| compound | space group | case | theory | frequency at 50% cumulative lattice thermal conductivity for 100 nm grains [1/cm] | frequency at 90% cumulative lattice thermal conductivity for 100 nm grains [1/cm] |
|---|---|---|---|---|---|
| monoclinic Co3 Mg1 Mn1 O8 | C2 | evaluated at temperature T = 600 K | r2SCAN+U | 141 | 345 |
| monoclinic copper aluminate (CuAl2O4) | Cm | evaluated at temperature T = 600 K | r2SCAN | 76 | 322 |
| cubic Cr5 Ga1 Se8 | F-43m | evaluated at temperature T = 300 K | r2SCAN | 59 | 125 |
| orthorhombic Ge1 O1 Se2 Sr1 | P2_12_12_1 | evaluated at temperature T = 300 K | r2SCAN | 44 | 228 |